{"compound": "bare (0001)-oriented β-Si3N4 surface", "system": "surface Si atom (bonded to 3 N, and to F of the adsorbate; 0.2 Å below the adsorbate-free surface's top heavy atom; Si-N 1.72 to 1.78 Å, Si-adsorbate F 1.56 Å) beside reacted SF6 (split into F2S (on N) and 4 × F (on Si)), coverage 0.67 per nm²", "method": "PBEsol ΔSCF on r²SCAN+rVV10 geometries", "remark": "its lab check passed, but had no case like this; the surface is metastable, as it has a lower form; other products may be lower", "core-level Si 2p3/2 binding energy (from the vacuum level of the adsorbate-free surface, calibrated to one measured line) [eV]": 107.93, "core-level Si 2p3/2 binding-energy shift (relative to the substrate's own line) [eV]": 1.20}
{"compound": "uncovered (100) face of Si0.5Ge0.5, reconstructed into asymmetric dimers with primitive (2×2) periodicity", "system": "surface Si atom (bonded to 2 Si and Ge, and to F of the adsorbate; 0.4 Å below the adsorbate-free surface's top heavy atom) beside reacted ClF3 (split into Cl (on Ge) and 3 × F (on Si)), coverage 0.82 per nm²", "method": "HSE06 ΔSCF on r²SCAN+rVV10 geometries", "remark": "one random arrangement of the alloy; other products may be lower", "core-level Si 2p3/2 binding energy (from the vacuum level of the adsorbate-free surface, calibrated to one measured line) [eV]": 104.81, "core-level Si 2p3/2 binding-energy shift (relative to the substrate's own line) [eV]": 0.58}